| Formula | Case | Functional | Remark | Minimum Si–Co bond length [Å] | Largest bonded Si–Co distance [Å] | Minimum Si–Si bond length [Å] | Length of the longest silicon–silicon bond [Å] | Si(surface)-O(adsorbate) bond distance [Å] |
|---|---|---|---|---|---|---|---|---|
| Si-terminated bare CoSi2(111) surface (outermost trilayer Si-Co-Si) | surface Si atom (bonded to 3 Co and 2 Si, and to O of the adsorbate; level with the adsorbate-free surface's top heavy atom) beside reacted SOCl2 (split into OS (on Co and Si) and 2 × Cl (on Co and Si)), adsorbed at a surface density of 0.91 × 10¹⁴ per cm² | r2SCAN+rVV10 | other products may be lower | 2.25 | 2.30 | 2.52 | 2.59 | 1.72 |